Calculations on PdWNb6 (I4/mmm, No. 139) with MACE-MPA-0 (machine-learned potential) yield a bulk elastic modulus of 210 GPa.
With PBEsol, we obtain for Y2Sc2CSn2 (I4/mmm, No. 139) a bulk elastic modulus of 82 GPa.
Calculations on CaPd2Au4 (I4/mmm) with HSE06 yield a bulk elastic modulus of 115 GPa.
With PET-OMat-S (machine-learned potential), we obtain for PtCo5Fe2 (R3m, No. 160) a bulk elastic modulus of 184 GPa.
Calculations on Al3N2As (Cmc21) with MACE-MPA-0 (machine-learned potential) yield a bulk elastic modulus of 145 GPa.
With Stillinger-Weber (force field), we obtain for HgZnCd6S6Te2 (P1, No. 1) a bulk elastic modulus of 60 GPa.
With MACE-MPA-0 (machine-learned potential), we obtain for Zn2NiScY2 (P2/m, No. 10) a bulk elastic modulus of 69 GPa.
Calculations on Hg3Au2Y2 (C2/m, No. 12) with PET-MAD-S 1.6 (machine-learned potential) yield a bulk elastic modulus of 70 GPa.
Calculations on AlKSeS (C2, No. 5) with PET-OMat-S (machine-learned potential) yield a bulk elastic modulus of 14 GPa.
With PBEsol, we obtain for Cu4NiIr (P4/mmm, No. 123) a bulk elastic modulus of 206 GPa.
Calculations on Cu2SrBa3Si4O14 (Cm, No. 8) with r2SCAN yield a bulk elastic modulus of 94 GPa.
With rVV10, we obtain for PbMgBr4 (P2/m, No. 10) a bulk elastic modulus of 20 GPa.
With r2SCAN, we obtain for Al2Mn3B2 (Cmmm, No. 65) (remark: doubtful) a bulk elastic modulus of 116 GPa.
With PET-OMat-S (machine-learned potential), we obtain for Nb8Mn (I4/mmm) a bulk elastic modulus of 177 GPa.
With PBE0, we obtain for rutile MgF2 (P42/mnm) a bulk elastic modulus of 100 GPa. Experimentally, it has a bulk modulus of 101.32 GPa (tetragonal).
With PBEsol, we obtain for Zr2CoGa (P21/m) a bulk elastic modulus of 132 GPa.
With MACE-MPA-0 (machine-learned potential), we obtain for In2Co (I4/mcm, No. 140) a bulk elastic modulus of 72 GPa.
Calculations on zinc-blende aluminum phosphide (F-43m, No. 216) with B3LYP+SOC yield a bulk elastic modulus of 84 GPa. In the lab, AlP (F-43m) shows a bulk modulus of 95 GPa.
Calculations on Hf2Co6B (Fm-3m) with PET-OMat-S (machine-learned potential) yield a bulk elastic modulus of 199 GPa.
With MACE-MPA-0+D3(BJ) (machine-learned potential), we obtain for MgCaSbI (R-3m, No. 166) a bulk elastic modulus of 20 GPa.
With SevenNet-0 (machine-learned potential), we obtain for BiSnAg2Au2 (I4mm, No. 107) a bulk elastic modulus of 70 GPa.
With r2SCAN, we obtain for MgBaSi (Pnma, No. 62) a bulk elastic modulus of 36 GPa.
Calculations on KMgSbCl6 (P312) with PET-OMAD-S+D3(BJ) (machine-learned potential) yield a bulk elastic modulus of 21 GPa.
Calculations on MnHf3N (Cmcm, No. 63) with SevenNet-0 (machine-learned potential) (remark: doubtful: it relaxed to a cell whose proportions differ from the given one's by over 8%) yield a bulk elastic modulus of 124 GPa.